{"compound": "α-Sn", "space_group": "Fd-3m", "system": "neutral Sn vacancy, 32-atom cell", "method": "DFT (r2SCAN)", "density of states within about 0.4 eV of the Fermi level [states/eV per atom]": 0.303}
{"compound": "CsCl-type RuAl (110) surface", "system": "4.2 Å thick film", "method": "r2SCAN+D3(BJ)+SOC", "work function [eV]": 4.73}